Computed values

| Crystal | Space group | Case | Method | Result | experiment |
|---|---|---|---|---|---|
| Sr2MgCl6 | C2/m | - | MS-PBEl | volume 27.8 Å³/atom | - |
| ZrV2C | Cmcm | -2.4% biaxial strain in the (010) plane | r2SCAN | electronic density of states near the Fermi level (within about 0.2 eV) 0.687 states/eV per atom; E$_{strained}$ − E$_{unstrained}$ 19.99 meV/atom; mean in-plane normal stress in the tension-positive convention -10.53 GPa | - |
| Ni2In-type calcium dihydride | No. 194 | initially P63/mmc | SevenNet-l3i5 (machine-learned potential) | E$_{f}$ -0.49 eV atom⁻¹ | CaH2 (Pnma): formation enthalpy = -189 kJ/mol (298.15 K) |
| ordered Li$_{0.5}$Na$_{0.5}$BiSe$_{2}$ | No. 10 | - | PET-MAD-S 1.6 (machine-learned potential) | bulk modulus K 36 GPa | - |
| C1 Cl3 F3 Si1 | No. 12 | - | r²SCAN+D3(BJ) | E$_{f}$ -1.59 eV atom⁻¹ | - |
| Cl1 N1 | No. 2 | - | r²SCAN+rVV10 | computed energy gap 3.26 eV | - |
| Fe6 Ni2 Pd1 Pt1 | No. 99 | - | PBEsol | E$_{f}$ -0.01 eV atom⁻¹ | - |
| ordered Cd$_{0.25}$Hg$_{0.25}$Zn$_{0.5}$S | No. 121 | uniaxial strain ∥ [001]: +2%, transverse dimensions constant | PET-MAD-S 1.6 (machine-learned potential) | E$_{strained}$ − E$_{unstrained}$ 2.496 meV/atom; stress along the uniaxial loading direction (positive for tension) 1.744 GPa | - |